First-principles data

formula	symmetry	method	result	experiment
PbIn2UBr8	P-1, No. 2	r²SCAN+U	electrons per atom (filled shells, Pb 6s) 2.0; band centre from the valence band top (filled shells, Pb 6s) -7.20 eV; electrons per atom (filled shells, Pb 6p) 1.3; electrons per atom (filled shells, In 5s) 1.9; band centre from the valence band top (filled shells, In 5s) -2.20 eV; electrons per atom (filled shells, In 5p) 0.8	-
Pb2SiS4 (lead thiosilicate)	P2_1/c, No. 14	r²SCAN shifted to the HSE06 gap+SOC	refractive index at long wavelengths 2.69; electronic permittivity 7.26; refractive index at 589 nm 2.99; birefringence at long wavelengths 0.126; birefringence at 589 nm 0.196; onset of direct absorption at 1 per μm 2.61 eV	-
SrBi2ZrO6	R3	r²SCAN shifted to the HSE06 gap	refractive index at long wavelengths 2.22; electronic permittivity 4.92; refractive index at 589 nm 2.30; birefringence at long wavelengths 0.055; birefringence at 589 nm 0.066; Abbe number 20	-
RbTc3Br10	C2/m	r²SCAN+rVV10	energy above hull 45 meV/atom; cohesive energy 3.28 eV/atom; density 4.85 g/cm³	-
KC4N3 (potassium tricyanomethide)	P-1, No. 2	r²SCAN+SOC	r2SCAN gap with the coupling 4.17 eV	-
HfTi4Zn	P4/mmm, No. 123	r2SCAN	formation energy -0.03 eV/atom	-
alpha-potassium fluotantalate	-	r²SCAN shifted to the HSE06 gap	refractive index at long wavelengths 1.47; electronic permittivity 2.16; refractive index at 589 nm 1.48; birefringence at long wavelengths 0.005; birefringence at 589 nm 0.006; Abbe number 81	refractive index 1.414 (single crystal, at 589 nm, least principal value)
Cu2HgGeSe2S2	C2, No. 5	r2SCAN	formation energy -0.34 eV/atom	-
HoRhSi	Pnma, No. 62	r2SCAN	elastic constant (C11) 237 GPa; elastic constant (C12) 79.5 GPa; elastic constant (C13) 102 GPa; elastic constant (C22) 236 GPa; elastic constant (C23) 118 GPa; elastic constant (C33) 171 GPa	-
Cs3AgMn2Cl9	P-3m1, No. 164	HSE06	calculated band gap 0.00 eV	-
TlAgZrF6	P312, No. 149	r2SCAN	mean Bader basin volume (Tl) 32.7 Å³; mean Bader basin volume (Ag) 21.7 Å³; mean Bader basin volume (Zr) 9.9 Å³; mean Bader basin volume (F) 17.4 Å³	-
SrAg2CoF8	P1, No. 1	r²SCAN+U	electron mass (at 3° from c) 2.6 m_e; electron mass (at 9° from the normal to the bc plane) 18 m_e	-